DFT results

Within HSE06 on r2SCAN geometries, a Ga atom (bonded to 5 O; 3.34 Å from the defect) at an O vacancy holding two H (charge +2; as one H on metal and a hydroxyl; the missing O was bonded to 3 Ga; nearest metals Ga at 1.8 Å, Ga at 2.1 Å, Ga at 2.1 Å, Ga at 3.1 Å and Ga at 3.6 Å) in In-Ga-O in the amorphous phase (In:Ga at. ratio 1:5) (remark: such values missed their lab check; a learned potential made the glass) is found to have a ⁷¹Ga quadrupolar coupling constant C_Q of 24.9 MHz.
Within harmonic transition-state theory on r2SCAN+rVV10//rev-vdW-DF2, N2H4* → NH2NH* + H* on Ru(10-15) at a p-cymene precoverage of 0.6 nm⁻² (1.69 nm² cell, cymene: p-cymene) (remark: the same calculation in rev-vdW-DF2 missed its lab check on clean surfaces' barriers; the search may have missed a lower arrangement of the layer; any barrier to entering the layer is left out) is found to have a log10(reaction probability per collision from the gas) at 300 °C, site blocking by the layer ignored of 0.0.
Within transition-state theory on rev-vdW-DF2 on r2SCAN+rVV10 geometries, one NO molecule on H-terminated porous monolayer h-BN (free-standing, ten-atom two-fused-ring pore, 8 rim atoms with one H each) (relaxed defect asymmetric between its two sides, one designated the upper) (remark: not checked against measurements; rough, by a factor of ten or more; no tunnelling) is found to have a decadic logarithm of the sheet penetration rate (s⁻¹ per opening, from free gas at 1 bar, 25 °C) of 4.8 and a decadic logarithm of the sheet penetration rate (s⁻¹ per opening, from free gas at 1 bar, 400 °C) of 5.6.
an additional rhodium atom in the amorphous TeO2 matrix (0 charge state, average over supercells) was studied in DFT (r2SCAN) (remark: not checked against measurements; a learned potential made the glass; a lower path may be missing), where its E_m (10 Å, from lowest-energy site) equals 2.09 eV.
A Ga atom (bonded to 5 O; 2.38 Å from the defect) at interstitial H (charge +1; as a hydroxyl; nearest metals Ga at 2.4 Å, Ga at 2.5 Å, In at 2.7 Å, Ga at 2.9 Å and Ga at 3.0 Å) in amorphous mixed oxide of indium, gallium and zinc in the atomic proportions 2:3:1 was studied in HSE06 on r2SCAN geometries (remark: such values missed their lab check; a learned potential made the glass), where its ⁷¹Ga quadrupolar coupling constant C_Q equals -8.4 MHz.
Within LC-ωPBE-D3(BJ)/SMD//B3LYP-D4, aq. ClO⁻ oxidation of SiH(SiH3)(OH)-SiH3 (Si-Si bond, Si cluster model) (oxidation in a single elementary step, 1 molar etchant, 3 more waters included explicitly) (remark: this method missed its lab check; the change with temperature is unreliable; only the oxidant's O transfer was searched, and its Cl transfer may be much faster) is found to have a log₁₀(k_TST/s⁻¹) per bond (80 °C, [etchant] = 1 M) of 4.6.
the PtSSe-on-ZrS2 bilayer, AbC AbC stacked, with the PtSSe layer ordered Se-Pt-S upward (sites labeled bottom to top, uppercase for anions and lowercase for cations, strained to the same lattice parameter) was studied in optB86b-vdW (remark: not checked against measurements), where its electrostatic potential jump from the vacuum below to the vacuum above equals -635.1 mV, its interlayer C-mode frequency (rigid-layer approximation) equals 21.0 cm⁻¹ and its layer-breathing phonon frequency with the layers treated as rigid equals 34.3 cm⁻¹.
A H interstitial paired with Ti at the Hf position in ferroelectric orthorhombic HfO2 (charge 0, spin 1/2, about C1 symmetry, nucleus: Hf with 7 O at 2.03 to 2.23 Å, 3.89 Å from the atom with the most spin) was studied in PBEsol on HSE06 geometries (remark: hardly checked against measurements for such a metal; the electron may be partly the host's own; the isotropic part lacks core polarization), where its A_iso(¹⁷⁷Hf) equals 6.57 MHz and its ¹⁷⁷Hf anisotropic hyperfine parameter b (A∥ = a + 2b) equals 0.41 MHz.
Within r2SCAN+rVV10, the reaction Si-N + CH3OH → Si-OCH3 + H-N of one molecule with one Si-N bond in vitreous Si2N2O (lowest of all such bonds tested) (remark: barely checked against measurements; a learned potential made the glass; probably about 0.2 eV too low, to judge by coupled cluster on molecules; the attacked bond doesn't fully break) is found to have a transition-state energy relative to the gas-phase molecule and pristine glass of 0.90 eV.
The type-B ledge (close-packed, with a triangular microfacet as its riser) on the (111)-oriented surface of Pt [Fm-3m] (non-reconstructed (331) vicinal slab, 1 ML step height, 5.6 Å terrace width) was studied in RPBE on rescaled PBEsol geometries (remark: such dipoles came out smaller than the few measured ones), where its dipole moment per step-edge period μ_step (positive for a work function decrease) equals 0.161 D.
Within r2SCAN ΔSCF on r2SCAN+rVV10 geometries, a surface Ge atom (bonded to 3 Ge, and to Pt of the adsorbate; 0.4 Å below the adsorbate-free surface's top heavy atom) beside reacted Pt(MeCp)Me3 (split into C8H13Pt (on Ge) and CH3 (on Ge)) on bare Ge(100) in the p(2×2) buckled-dimer reconstruction (θ = 0.78 nm⁻²) (remark: its lab check passed, but had no case like this; a 3p hole stands in for the 3d one; other products may be lower) is found to have a binding energy E_b of the germanium 3d5/2 level with respect to the vacuum level of the surface without adsorbates (calibrated to one measured line) of 33.88 eV, a Ge 3d5/2 chemical shift referenced to the substrate's own Ge 3d5/2 line of 0.08 eV, a Ge 3d5/2 core-level shift excluding final-state screening, relative to the same line of the substrate of 0.05 eV and a Ge 3d5/2 final-state shift vs. the substrate line of 0.03 eV.
P at the O position in monoclinic Ga2O3 (O site with Ga coordination number 4 and average bond distance 2.01 Å, supercell moment 1 μB for charge +4, 0 μB for charge +3) was studied in DD-r2SCAN (remark: it has rearranged away from the named sites; one charge is never the lowest (negative U); the same atoms are lower as another defect; an unsure charge correction; such values missed their lab check), where its E_em^vert (e⁻ capture, initial q = +4) equals 1.26 eV and its vertical photoionization energy for electron emission from charge state +3 equals 4.63 eV.
Within LAK on r2SCAN geometries, a Ga atom (bonded to 5 O; to 4 O without the defect; 3.68 Å from the defect) at an O vacancy (charge 0; the missing O was bonded to 3 Ga; nearest metals Ga at 1.4 Å, Ga at 1.7 Å, Ga at 2.0 Å, Ga at 3.3 Å and Ga at 3.7 Å) in amorphous mixed oxide of indium, gallium and zinc in the atomic proportions 1:4:1 (remark: such values missed their lab check; a learned potential made the glass; includes a lasting rearrangement of the glass) is found to have a ⁷¹Ga quadrupolar coupling constant C_Q of -11.8 MHz.
CH3 adsorbate on the Si-terminated (111) surface of CoSi2 precovered with 3.4 C₂H₅C₅H₄ per nm² (simulation cell of 1.49 nm² in the surface plane) was studied in optB88-vdW//rev-vdW-DF2 (remark: the same calculation in rev-vdW-DF2 missed its lab check on clean surfaces; the layer has a lower arrangement that the search missed), where its adsorption energy E_ads (negative = bound) equals -2.35 eV.
Within r2SCAN+rVV10, a single Na adatom on bare monoclinic ZrO2(-111) is found to have a minimum adatom–O distance in the ground-state adsorption geometry of 2.26 Å, an elevation above the unadsorbed surface's outermost atom at the energetically lowest site of 1.47 Å, a q_Bader at the most stable adsorption site of 0.81 e and a magnitude of the adatom's Hirshfeld magnetic moment (spin only) at the lowest-energy site of 0.21 μ_B.
Within r2SCAN+rVV10//rev-vdW-DF2, IrF6(ads) → IrF5(ads) + F(ads) on Ir(211) at an Al precoverage of 3.7 nm⁻² (simulation cell of 1.09 nm² in the surface plane) (remark: the same calculation in rev-vdW-DF2 missed its lab check on clean surfaces' barriers; the surface itself rearranges) is found to have a transition-state energy relative to the gas-phase reactant of -6.18 eV.